Computed values

LAK on r2SCAN geometries gives an In atom (neighbours O at 2.02, 2.07, 2.11, 2.13 and 2.39 Å; nearest metal Ga at 3.01 Å; 4.32 Å from the defect) at an O vacancy (charge +1; the missing O was bonded to 1 In, 1 Ga and 1 Zn; nearest metals Ga at 1.7 Å, In at 2.2 Å, Zn at 3.0 Å, Zn at 3.4 Å and Zn at 3.8 Å) in a-InGaZnO$_{4}$ at a low density of 5.24 g/cm³ (remark: not checked against measurements; a learned potential made the glass; the isotropic part lacks core polarization; this form is never the stable one in HSE06) a ¹¹⁵In isotropic hyperfine coupling constant of 15.3 MHz, a ¹¹⁵In hyperfine interaction along the principal axis of weakest coupling of 14.1 MHz, an A$_{mid}$(¹¹⁵In) (hyperfine principal value of intermediate magnitude) of 14.5 MHz and a principal value of A(¹¹⁵In) with the largest magnitude of 17.2 MHz.
r2SCAN gives an In atom (neighbours O at 2.04, 2.08, 2.12, 2.20 and 2.24 Å; nearest metal In at 3.02 Å; 3.03 Å from the defect) at interstitial H (charge 0; as H on metal; nearest metals Zn at 1.7 Å, Zn at 1.7 Å, In at 3.0 Å, Ga at 3.3 Å and Zn at 3.7 Å) in a-In–Ga–Zn–O with cation ratio In:Ga:Zn = 5:1:6 (remark: a learned potential made the glass; the structure isn't a minimum in HSE06; this method's Ga and In couplings were 30 to 70% too small in two measured radicals; the isotropic part lacks core polarization; this form is never the stable one in HSE06) a ¹¹⁵In isotropic hyperfine coupling constant of -37.8 MHz, a ¹¹⁵In hyperfine interaction along the principal axis of weakest coupling of -37.3 MHz, an A$_{mid}$(¹¹⁵In) (hyperfine principal value of intermediate magnitude) of -37.6 MHz and a principal value of A(¹¹⁵In) with the largest magnitude of -38.4 MHz.